Calculated properties

[PBEsol] Ta (Im-3m): lattice constant a = 3.282 Å, mass per unit volume = 16.99 g cm⁻³, average nearest-neighbor distance = 2.843 Å; vs observed: a = 3.3 Å (bcc, 298 K), density = 16.67 g/cm³ (bcc, 298 K)
[PBE] barium strontium ruthenium oxide BaSrRu2O6 (P4/mmm, #123), -1.5% biaxial strain in the (001) plane: lattice constant a = 3.950 Å, cell parameter along the c axis = 8.086 Å, mass per unit volume = 6.883 g cm⁻³, average nearest-neighbor distance = 2.146 Å, shortest O–X distance (X in the first shell) = 1.976 Å, longest O bond length in the first coordination shell = 2.047 Å
[PBE] TaVCN (P3m1, #156), +1.5% biaxial strain in the (10-10) plane: V/N = 10.4 Å3/atom
[PET-OMat-S (machine-learned potential)] yttrium scandium aluminum nitride YScAlN3 (Cmmm, #65): bulk modulus B0 = 160 GPa
[PBE] strontium calcium oxide SrCaO2 (R-3m, #166), +1.2% uniaxial strain along [0001]: direction-averaged hole mass mh (harmonic mean) = 0.857 m_e, strain-induced change in total energy = 1.135 meV/atom, uniaxial stress σ (positive in tension) = 1.917 GPa
[r²SCAN] bcc iron, +3% biaxial strain in the (001) plane, other dimensions held: magnetic moment per atom = 2.65 μ_B/atom; vs observed: unstrained Fe (Im-3m): saturation moment per atom = 2.22 μB (ground state)
[HSE06@PBE] Al2AsSb (P3m1), -3% biaxial strain in the (0001) plane: calculated lowest direct band-gap energy E_dir = 1.192 eV
[SevenNet-0 (machine-learned potential)] LiNaO2 (P4/mmm) (remark: without LO-TO splitting): highest phonon wavenumber at q = 0 (without LO–TO splitting) = 345 cm-1